| formula | symmetry | theory | remark | result |
|---|---|---|---|---|
| cubic nitrogen dioxide | Im-3, No. 204 | r²SCAN+D3(BJ) | - | Hill-averaged shear modulus GH 9.64 GPa; Young's modulus (Voigt–Reuss–Hill average) 23.48 GPa; C11 32.01 GPa; C12 4.86 GPa; C44 7.64 GPa |
| cubic Heusler Mn3Ga | - | MACE-MPA-0 (machine-learned potential) | not the ground state | Hill-averaged shear modulus GH 60.44 GPa; Young's modulus (Voigt–Reuss–Hill average) 157.2 GPa; relative total energy (P63/mmc phase taken as zero) 25.21 meV/atom; polycrystalline Poisson's ratio ν (Hill average) 0.301 |